Computed values

RuGe2 (C2/m), +1% uniaxial strain along [100], other dimensions held / HSE06 (remark: doubtful) / calculated smallest direct gap: 0.563 eV
Heusler TiCo2Ga, (001) in-plane biaxial strain of +3% / r²SCAN / density of states within about 0.2 eV of the Fermi level: 0.389 states/eV per atom / mean Fermi velocity: 3.475 10⁵ m/s / spin polarisation near the Fermi level: 73.91 % / largest spin moment on one atom: 0.837 μB / energy relative to the unstrained cell: 19.20 meV/atom / mean in-plane stress, positive in tension: 8.098 GPa
GeSi2N4 (Fd-3m), at 7.5 GPa / r²SCAN / lattice constant a: 7.824 Å / density: 5.127 g/cm³ / mean distance to the nearest neighbour: 1.855 Å / shortest distance from Si to its first shell of neighbours: 1.871 Å / longest distance from Si to its first shell of neighbours: 1.871 Å / change in volume: -2.416 %
CaSnF6 (P312), at 8 GPa / LDA / static dielectric constant: 9.1
ordered GaP0.8As0.2 (R3m) / PBEsol / elastic constant C13: 38.37 GPa / elastic constant C33: 168.3 GPa / elastic constant C44: 45.17 GPa / Poisson's ratio (Hill average): 0.242 / Vickers hardness (empirical estimate): 7.694 GPa / longitudinal speed of sound in a polycrystal: 5.821 km/s
YCo2Sn (Fm-3m) / HSE06 (remark: doubtful) / shear modulus (Hill average): 49.37 GPa / Young's modulus (Hill average): 125.3 GPa / elastic constant C11: 159.8 GPa / elastic constant C12: 47.30 GPa / elastic constant C13: 63.38 GPa / elastic constant C33: 144.9 GPa
Ba2ScAlO5 (Imma) / SCAN+rVV10 / mean electron effective mass: 0.61 m_e
Hf4RhCd (P4/mmm) / PBEsol / resistivity times mean free path, ρλ (in the basal plane): 11.99 10⁻¹⁶ Ω m² / resistivity times mean free path, ρλ (along c): 33.07 10⁻¹⁶ Ω m² / Poisson's ratio (Hill average): 0.323 / longitudinal speed of sound in a polycrystal: 3.890 km/s / transverse speed of sound in a polycrystal: 1.989 km/s / elastic Debye temperature: 245.8 K
Ca5MgSe6 (Cm) / r²SCAN / static dielectric constant: 6.2
Mg2PbGeSb4 (I-4) / PBEsol / formation energy: -0.01 eV/atom
Bi2H2ClI3 (P3m1) / PET-OMat-S+D3(BJ) (machine-learned potential) / formation energy: -0.44 eV/atom
HfAu6Ga (P4/mmm) / PBEsol / formation energy: -0.19 eV/atom
HfSnS2Se2 (Pm) / HSE06 / calculated band gap: 0.35 eV
MoCdInF6 (P312) / HISS / hole mass (harmonic mean over directions): 2.275 m_e / largest spin moment on one atom: 2.035 μB
ordered PbS0.4Se0.6 (R-3m) / r²SCAN+SOC (remark: doubtful: it includes the strain energy of another functional's geometry) / formation energy: -0.57 eV/atom
Rh2Ru (Immm) / PET-OMAD-S (machine-learned potential) / bulk modulus: 292 GPa
CaZrP (P4/nmm) / PBEsol / resistivity times mean free path, ρλ (in the basal plane): 18.98 10⁻¹⁶ Ω m² / resistivity times mean free path, ρλ (along c): 253.6 10⁻¹⁶ Ω m² / Poisson's ratio (Hill average): 0.253 / longitudinal speed of sound in a polycrystal: 5.762 km/s / transverse speed of sound in a polycrystal: 3.313 km/s / elastic Debye temperature: 394.4 K
Y2Sc2AlN5 (R3m), -2% [1-100] uniaxial strain / r²SCAN / lowest optical phonon at the zone centre (negative if imaginary): 102.7 cm⁻¹
SrPbNb2O8 (C2/m) / HSE12s / mean electron effective mass: 2.56 m_e
Li2Nb2Se3S (P3m1), +1.5% [11-20] uniaxial strain / PET-OMAD-S+D3(BJ) (machine-learned potential) / energy relative to the unstrained cell: 1.482 meV/atom / uniaxial stress, positive in tension: 1.967 GPa
TiMoSSe3 (P3m1), (0001) in-plane biaxial strain of +0.8% / HSE06+D3(BJ) / density of states within about 0.2 eV of the Fermi level: 0.163 states/eV per atom / energy relative to the unstrained cell: 1.805 meV/atom / mean in-plane stress, positive in tension: 1.818 GPa
NbSnS2Se2 (P-3m1), (0001) in-plane biaxial strain of +2.4% / r²SCAN+D3(BJ) / lowest optical phonon at the zone centre (negative if imaginary): 29.88 cm⁻¹
TmBi2Se4Br (P4/mmm) / MACE-MPA-0 (machine-learned potential) / volume: 29.2 Å³/atom
scandium antimonide (P63/mmc), at 0.5 GPa / LDA / calculated band gap: 0.00 eV
Ta4ZrNbW2Co4 (Amm2), (001) in-plane biaxial strain of +0.75% / HSE06 / density of states within about 0.4 eV of the Fermi level: 0.626 states/eV per atom / energy relative to the unstrained cell: 1.178 meV/atom / mean in-plane stress, positive in tension: 1.542 GPa
Cd2HgZnSe4 (R3m) / r²SCAN / volume: 27.4 Å³/atom
Na3H2F (I4/mmm) / PET-MAD-S 1.6 (machine-learned potential) / volume: 12.9 Å³/atom
Ni2GaSi (P63/mmc) / r²SCAN / volume: 12.1 Å³/atom
Sc4TiO4 (I4/m) / PBEsol / formation energy: -2.67 eV/atom
Ca3InO (Pm-3m) / r²SCAN / volume: 23.0 Å³/atom
niggliite (PtSn), (11-20) in-plane biaxial strain of +0.8% / PBEsol / density of states within about 0.2 eV of the Fermi level: 0.371 states/eV per atom / mean Fermi velocity: 9.612 10⁵ m/s / energy relative to the unstrained cell: 1.529 meV/atom / mean in-plane stress, positive in tension: 1.512 GPa
RbLuRuH6 (F-43m) / LDA / calculated smallest direct gap: 2.123 eV